* first transition state in the aqueous cleavage of the Si-C bond of SiF3-C2H5 (a cluster model of a low-k film, as made or after a plasma) by acid hydrolysis with H3O⁺, 3 further explicit waters, etchant at 1 mol/L, associative path; at this point: Si-O forms: ωB97M-V/SMD//B3LYP-D4 Si-C Wiberg bond order (bond to the leaving group) 0.81, intrinsic atomic orbital charge on the central Si 1.95 e, intrinsic atomic orbital charge on the leaving C -0.74 e, Si-O Wiberg bond order (forming bond) 0.23